Simulation summary

Formula, Space group, Functional, Electron effective mass [electron masses]
K4SiGeAs4, I222, HLE17, 1.86
IrInS, Pmn21, MS2, 0.52